PBE+D3(BJ) gives InGa5Te6 (Cm, #8) a hole mass (harmonic mean over directions) of 0.263 m_e.

DFT-PBEsol predicts that Sc3In2GaN6 (R3, #146) (remark: doubtful) has a hole mass (harmonic mean over directions) of 1.943 m_e.

DFT (LDA) predicts that LuBiAl2O6 (R3, #146) has a hole mass (harmonic mean over directions) of 1.552 m_e.

rev-vdW-DF2 predicts that a freestanding sheet of Sn2S3Se (Cm, #8) (3-layer stack) has a hole mass (harmonic mean over directions) of 0.470 m_e.

DFT-PBE predicts that Al4Sb2AsP (P-42m, #111) has a hole mass (harmonic mean over directions) of 0.203 m_e, a shear modulus (Hill average) of 34.78 GPa, a Young's modulus (Hill average) of 87.41 GPa, a highest zone-centre vibration of the computed cell of 366.1 cm⁻¹ and an energy of mixing from Al4Sb3P and Al4As3P in the P-43m structure of 20.30 meV/atom.

mBJ gives thenardite (Na2SO4) (Fddd, #70) (remark: doubtful) a hole mass (harmonic mean over directions) of 8.820 m_e.

DFT-PBE predicts that MgHgZnTe3 (P3m1, #156) has a hole mass (harmonic mean over directions) of 0.135 m_e, a shear modulus (Hill average) of 13.86 GPa, a Young's modulus (Hill average) of 37.00 GPa, an elastic constant C11 of 60.89 GPa and an elastic constant C12 of 28.63 GPa.

DFT-PBE predicts that Cs2AgBiI4Br2 (I4/mmm, #139) has a hole mass (harmonic mean over directions) of 0.311 m_e.

DFT (LDA) gives a freestanding sheet of Y2Bi2Se3Te3 (Cm, #8) (1 ML) a hole mass (harmonic mean over directions) of 0.453 m_e.

revPBE predicts that BaSrHfTiO6 (Pmmm, #47) has a hole mass (harmonic mean over directions) of 1.280 m_e.

DFT-r2SCAN predicts that Zn2SnGeN4 (Pc, #7) has a hole mass (harmonic mean over directions) of 0.428 m_e.

DFT-PBEsol gives Sc5InO9 (Cm, #8) a hole mass (harmonic mean over directions) of 1.190 m_e and an energy of mixing from In2O3 and Sc2O3 in the C2/m structure of 18.06 meV/atom.

DFT-PBEsol predicts that Mg3As2 (Pn-3m) has a hole mass (harmonic mean over directions) of 0.491 m_e and a highest zone-centre vibration of the computed cell of 355.8 cm⁻¹.

DFT-PBE predicts that Sc3InGa4N8 (P1, #1) (remark: doubtful) has a hole mass (harmonic mean over directions) of 1.834 m_e.

DFT (LDA) predicts that Sc2AlInN4 (Pmmm, #47) has a hole mass (harmonic mean over directions) of 0.400 m_e, a shear modulus (Hill average) of 153.6 GPa, a Young's modulus (Hill average) of 374.9 GPa, a highest zone-centre vibration of the computed cell of 666.7 cm⁻¹, an energy of mixing from Sc3InN4 and Al3InN4 in the Pmmm structure of 42.67 meV/atom and a Poisson's ratio (Hill average) of 0.220.

DFT-PBE gives a freestanding sheet of Hf2ZrS6 (C2/m, #12) (2-layer stack) a hole mass (harmonic mean over directions) of 0.259 m_e.

mBJ predicts that BiSbSeSTe (Cm, #8) has a hole mass (harmonic mean over directions) of 0.274 m_e.

mBJ gives Sc3Al2InN6 (Cm, #8) a hole mass (harmonic mean over directions) of 0.788 m_e.

PBE+D3(BJ) gives a freestanding sheet of MoTe4Br (P-1, #2) (2-layer stack) (remark: doubtful) a hole mass (harmonic mean over directions) of 0.647 m_e.

PBE+D3(BJ) gives a freestanding sheet of InSe (R3m, #160) (2-layer stack) a hole mass (harmonic mean over directions) of 2.339 m_e.

DFT (LDA) gives CdGeHf2Cl12 (R-3m, #166) (remark: doubtful) a hole mass (harmonic mean over directions) of 2.997 m_e.

optB88-vdW predicts that a freestanding sheet of PtS2 (P-3m1, #164) (1 ML) (remark: doubtful) has a hole mass (harmonic mean over directions) of 0.812 m_e.

DFT-PBEsol gives BaSrC4N4S4 (C2) a hole mass (harmonic mean over directions) of 1.925 m_e, a shear modulus (Hill average) of 10.84 GPa, a Young's modulus (Hill average) of 27.89 GPa, a highest zone-centre vibration of the computed cell of 2076 cm⁻¹, an energy of mixing from BaC2N2S2 and SrC2N2S2 in the C2/c structure of 1.421 meV/atom and a Poisson's ratio (Hill average) of 0.287.

optB88-vdW predicts that a freestanding sheet of WMo2S2Se4 (Cm, #8) (1 ML) has a hole mass (harmonic mean over directions) of 0.599 m_e.

vdW-DF-cx predicts that MgZnF4 (I41md, #109) (remark: doubtful) has a hole mass (harmonic mean over directions) of 2.916 m_e.

DFT-r2SCAN predicts that CsNiCl3 (P63/mmc, #194) (remark: doubtful) has a hole mass (harmonic mean over directions) of 1.625 m_e.

DFT-PBEsol gives NaLi2Sc3N3Cl3 (Cm, #8) (remark: doubtful) a hole mass (harmonic mean over directions) of 4.714 m_e.

optB88-vdW predicts that a sheet of Pb2SeS has a hole mass (harmonic mean over directions) of 0.173 m_e.

DFT (LDA) gives a freestanding sheet of monoclinic GaTe (1 ML) a hole mass (harmonic mean over directions) of 0.327 m_e.

DFT (LDA) predicts that SnPtS4 (P2/m, #10) has a hole mass (harmonic mean over directions) of 0.455 m_e, a shear modulus (Hill average) of 35.13 GPa, a Young's modulus (Hill average) of 86.67 GPa and a Poisson's ratio (Hill average) of 0.234.

DFT (LDA) predicts that CdAl2SO3 (R-3m, #166) has a hole mass (harmonic mean over directions) of 0.970 m_e.

rev-vdW-DF2 predicts that rhombohedral CrCl3 (R-3) (remark: doubtful) has a hole mass (harmonic mean over directions) of 2.844 m_e.